compound	case	functional	remark	heat of reaction at 298 K (ΔH) [eV]
reaction MoO2Br2(g) + 3 SiH4(g) → Mo(s) + SiBr2(g) + 2 SiO(g) + 6 H2(g)	-	ωB97M-V with measured sublimation enthalpies	this method missed its lab check	1.33
reaction Ru(C6H6)(chd)(g) + 12 HCOOH(g) → Ru(s) + 24 CO(g) + 19 H2(g)	chd: 1,3-cyclohexadiene	CCSD(T) with measured sublimation enthalpies	-	16.37